First-principles data

With N12, we obtain for a (010)-oriented In2Al surface in Fddd, orthorhombic (9.7-Å-thick slab) (remark: doubtful: it includes the strain energy of another functional's geometry) a surface energy of 0.6 J m⁻².

Calculations on the (100) surface of Mg2Sn2GeO8 in C2/m (5.0 Å film) with r²SCAN+rVV10 yield a surface energy of 0.8 J m⁻².

Calculations on the (100) surface of Cu8Ge in I4/mmm (3.8 Å film) with DFT-LDA (remark: doubtful: it includes the strain energy of another functional's geometry) yield a surface energy of 1.9 J m⁻².

With SevenNet-0 (machine-learned potential), we obtain for a (010)-oriented VWAsP surface in Pmn2_1, orthorhombic (5.7-Å-thick slab) a surface energy of 1.5 J m⁻².